## reaction PH2(a) → PH(a) + H(a) on δ-Ni2Si(100), Ni termination, b < a < c axis convention
rev-vdW-DF2 results
r(P···H) of the scissile bond in the transition structure: 2.17 Å
magnitude of the imaginary vibrational wavenumber at the saddle point, slab kept rigid: 264 cm^-1
net Bader charge on the adsorbate in the activated complex: -0.17 e
ZPE correction to the forward barrier: -0.09 eV